First-principles data

NiSi2P3 (space group Imm2), (100) surface, 3.5 Å film
functional: LDA
work function φ: 5.40 eV